Computed values

- Ge2SSe in Pmn21, -1.5% biaxial strain in the (010) plane: LDA hole conductivity effective mass (directional harmonic mean) 0.247 m0